Calculated properties

HSE predicts that Fe(Ga) in indium gallium zinc oxide (R3m, No. 160) (remark: this method missed its lab check on levels) has a zero-phonon transition energy for electron capture by the q = +1 defect of 2.28 eV, a relaxation energy E_rel (electron capture, initial charge +1) of 1.03 eV, an average phonon energy for electron capture in charge state +1 of 83 meV, a lower bound on the Huang–Rhys factor S for electron capture in charge state +1 of 12.4, a classical barrier for nonradiative electron capture in the +1 charge state of 0.39 eV and an Eem (radiative e⁻ capture, initial charge +1) of 1.26 eV.

GGA-PBEsol gives the band of the bend of CH bonded to two C and Ru (the 2nd highest in wavenumber of 5 such; one mode per cell) at the reacting site after the step O-H* + RuCp2 → O-Ru(C5H5)* + CpH on alpha-cristobalite SiO2 (101) surface carrying 4.9 × 10¹⁴ single silanols/cm² (1.6 nm² per periodic cell) (remark: not checked against measurements; the product may have lower forms; rough, from few k-points) an IR band intensity per simulation cell (sum over both field directions parallel to the surface) of 0.1 km/mol.